1. Au-Cu-In compound Au6Cu5In (#10), (0 0 1) surface plane, d_slab = 13.3 Å: PBEsol γ_surf 1.34 J m⁻²
2. Ti5Rh4Pd (P4/mmm), (101) surface, 11.5 Å film: r²SCAN D(E) averaged from about 0.2 eV below to about 0.2 eV above EF 0.856 states/eV per atom
3. Sr-Rh-Ga compound Sr2RhGa (#160): MACE-MPA-0 (machine-learned potential) formation enthalpy -0.50 eV/atom
4. ZnBi2O6 (P-31m), neutral O vacancy, 27-atom cell, from the pure elements: MACE-MPA-0 (machine-learned potential) energy of formation 0.02 eV
5. ZrTaN3 (zirconium tantalum nitride) (#62), Ru atom occupying a Ta lattice site, 1 out of 8: PBEsol (remark: doubtful: the moment doesn't fit the electron count, so bands are partly filled on this k-mesh) net μ_spin per cell 0.590 Bohr magnetons, highest spin moment of any atom 0.226 Bohr magnetons
6. Zr4NbN5 (zirconium niobium nitride) (#166), neutral missing Zr atom (site 1 of 2), 30-atom supercell, referenced to the pure elements: PET-OMat-S (machine-learned potential) energy of formation 2.56 eV
7. Ba3Pt7Ga2 (C2/m), Al substituting for Pt (6-fold site), 1 in 21: BEEF-vdW (remark: doubtful: it includes the strain energy of another functional's geometry) energy of substitution 0.08 eV
8. Hf-Ta-Mn compound HfTa2Mn3 (#123), (1 1 0) surface plane, d_slab = 6.5 Å: HSE06 D(E) averaged from about 0.2 eV below to about 0.2 eV above EF 0.583 states/eV per atom, degree of spin polarisation around EF -37.07 %, highest spin moment of any atom 3.483 Bohr magnetons
9. fluorite plutonium dioxide, neutral missing O atom, 24-site supercell: PBEsol+U (remark: doubtful) D(E) averaged from about 0.4 eV below to about 0.4 eV above EF 0.482 states/eV per atom, degree of spin polarisation around EF 100 %
10. KScTi2O6 (C2/c), (001) surface, 5.9 Å film: r2SCAN+D3(BJ)-ATM γ_surf 0.59 J m⁻²
11. EuAuAs (europium gold arsenide) (#194), (11-20) surface plane, d_slab = 8.8 Å: HISS (remark: doubtful) EA 3.42 eV
12. InAlO3 (indium aluminum oxide) (#161), (11-20) surface plane, d_slab = 5.1 Å: SevenNet-l3i5 (machine-learned potential) γ_surf 1.09 J m⁻²
13. Fe8N (iron nitride), (101) slab, ~8 Å thick, outermost Fe replaced by Mn: PBEsol workfunction 4.70 eV
14. Sr2AlNbO6 (Fm-3m), Re substituting for Nb, 1 in 4: HSE06 calculated largest energy gap near the Fermi level 1.428 eV, calculated gap between the highest occupied and lowest unoccupied levels 1.313 eV, net μ_spin per cell 2 Bohr magnetons, highest spin moment of any atom 1.601 Bohr magnetons
15. Co2AgAl3 (P4/mmm), (110) surface, 4.0 Å film: PBEsol calculated band gap 0.00 eV
16. Mg5Ag4Cu (P4/mmm): r²SCAN D(E) averaged from about 0.4 eV below to about 0.4 eV above EF 0.263 states/eV per atom